First-principles data

Crystal  Space group  Functional  Linear pressure coefficient of E_g [meV/GPa]  Calculated volume deformation potential of the band gap a_V [eV]  Calculated volume deformation potential of the minimum direct band gap [eV]  Hydrostatic bulk modulus [GPa]
BaGa2Se4  Cccm  r²SCAN+rVV10  -31.4  0.99  0.75  31.6
C15H11N3O3  Cc  r²SCAN+rVV10  -103  1.31  1.29  12.8